DFT results

Formula & Space group & Method & Result \\
\hline
LaMg2SnN & P4/mmm, #123 & r2SCAN & NN Mg–N separation 2.28 Å; NN La–N separation 2.49 Å; NN La–Sn separation 3.22 Å \\
MgAgBi & F-43m, #216 & r2SCAN+rVV10 & NN Ag–Bi separation 2.88 Å; NN Mg–Ag separation 2.88 Å \\
ZrNi & Pmma, #51 & r2SCAN & NN Zr–Ni separation 2.67 Å \\
NaBa2TcN4 & Pmmn, #59 & r2SCAN & NN Tc–N separation 1.80 Å; NN Na–N separation 2.35 Å; NN Ba–N separation 2.68 Å \\
Y8Ge3Te4Se & R-3m & r2SCAN+rVV10 & NN Y–Ge separation 2.86 Å; NN Y–Se separation 2.94 Å; NN Y–Te separation 3.08 Å \\
Mg2In6Ga & C2/m, #12 & r2SCAN & NN Mg–Ga separation 3.09 Å; nearest-neighbour spacing d(In–In) 3.12 Å \\
Y2Ni4Al3 & Cmce, #64 & r2SCAN & NN Ni–Al separation 2.44 Å; NN Y–Ni separation 2.73 Å \\
Rb4Pu3SnTe8 & R-3m, #166 & r2SCAN+rVV10 & NN Pu–Te separation 3.12 Å; NN Sn–Te separation 3.19 Å; NN Rb–Te separation 3.60 Å \\
Zr2PdAl3 & R-3m, #166 & r2SCAN & NN Pd–Al separation 2.60 Å; NN Zr–Al separation 3.07 Å \\
Rb2PbCd2Te4 & C2/m, #12 & r2SCAN+rVV10 & NN Cd–Te separation 2.76 Å; NN Pb–Te separation 3.26 Å; NN Rb–Te separation 3.72 Å \\
YCu2Al5 & Immm, #71 & r2SCAN & NN Cu–Al separation 2.40 Å; NN Y–Cu separation 3.05 Å \\
MnFeCl5 & C2/c, #15 & r2SCAN+U+rVV10 & NN Fe–Cl separation 2.21 Å; NN Mn–Cl separation 2.43 Å \\
C13H12O3 & P21 & r2SCAN+rVV10 & NN H–O separation 0.98 Å; NN C–H separation 1.08 Å; NN C–O separation 1.23 Å; nearest-neighbour spacing d(C–C) 1.34 Å \\
CaLa3Ru & P1 & r2SCAN & NN La–Ru separation 2.67 Å; NN Ca–Ru separation 2.98 Å; NN Ca–La separation 3.87 Å \\
LaTiSb2 & P4/nmm, #129 & r2SCAN+rVV10 & NN Ti–Sb separation 2.85 Å; nearest-neighbour spacing d(Sb–Sb) 3.05 Å; NN La–Sb separation 3.31 Å \\
Y6Sc2Ag & P42/mnm & r2SCAN & NN Y–Ag separation 3.16 Å; NN Y–Sc separation 3.27 Å \\